- BaTiO$_{3}$ (space group Pm), neutral vacant oxygen site (next to 2 Ti), 30-atom cell, chemical potentials of the pure elements: DFT-PBEsol defect formation enthalpy ΔH$_{f}$ 5.50 eV
- ordered Ge$_{0.5}$Si$_{2.5}$N$_{4}$ (space group Pm), neutral vacant nitrogen site (site 8 of 8), 28-atom simulation cell: DFT-PBEsol (remark: doubtful: the k-mesh, or the interpolation on it, may be too coarse) computed widest DOS gap near the Fermi level E$_{F}$ 1.676 eV
- VAlBi (space group P3$_{1}$12): DFT-PBE near-Fermi-level density of states (DOS, window half-width ≈ 0.2 eV) 0.608 states/eV per atom, spin polarisation of the electronic states near the Fermi level 28.53 %, maximum local spin moment 0.748 μ_B
- Ba$_{2}$ZrNbO$_{6}$ (space group Fm-3m), iron substituting for niobium, substituted fraction x = 1/4: DFT-PBE (remark: doubtful) near-Fermi-level density of states (DOS, window half-width ≈ 0.4 eV) 0.157 states/eV per atom
- Fe$_{2}$CoNi (space group I-4m2): MEAM (force field) softest optical mode frequency at q = 0 (negative if unstable) 203.8 cm⁻¹
- C11b WSi$_{2}$, (110) surface, d$_{slab}$ = 11.4 Å: vdW-DF-C09 near-Fermi-level density of states (DOS, window half-width ≈ 0.2 eV) 0.472 states/eV per atom
- Ta$_{2}$NbSi$_{6}$ (space group C222): DFT-PBE formation energy per atom -0.50 eV per atom
- Ga5AlAs6 (space group Cm), (010) surface, 12.2 Å film: DFT-PBE conduction band minimum below the vacuum level 4.01 eV
- InAl$_{2}$GaAs$_{3}$Sb (space group Cm): DFT-PBEsol cell volume per atom 25.5 Å3/atom
- monoclinic Al4GaInN6 (space group Cm): DFT (LDA) electron effective mass 0.27 m0
- ScZnInO$_{4}$ (space group R3m), neutral oxygen self-interstitial, 28-atom supercell at +3% (0001) epitaxial strain: DFT-PBEsol max. displacement of host atoms 0.807 Å
- ordered ZnSe$_{0.5}$Te$_{0.5}$ (space group P2): DFT-PBEsol cell volume per atom 22.6 Å3/atom